- 211 MAX phase V$_2$AlC, (10$\bar{1}$0) in-plane biaxial strain of +1.5%: DFT-r2SCAN lattice constant c 13.31 Å, density 4.839 g/cm³, mean distance to the nearest neighbour 2.197 Å, shortest distance from V to its first shell of neighbours 2.009 Å, longest distance from V to its first shell of neighbours 2.027 Å, strain normal to the (10-10) plane -0.823 % [expt.: unstrained V2AlC (MAX phase, P63/mmc): c = 13.15 Å; unstrained V2AlC (P63/mmc): density 4.87 g/cm³ (theoretical density from lattice parameters)]
- ZrCo$_5$ [P6/mmm, No. 191]: EAM (force field) volume 12.9 Å³ per atom
- ordered Hg$_{0.5}$Zn$_{0.5}$Se$_{0.5}$Te$_{0.5}$ [Pmn2$_1$, No. 31]: DFT-HSE06 calculated smallest direct gap 0.556 eV
- ordered Ga$_{0.25}$Al$_{0.75}$N [R3m, No. 160]: DFT-r2SCAN lattice constant a 3.113 Å, lattice constant c 30.51 Å, density 4.023 g/cm³, mean distance to the nearest neighbour 1.894 Å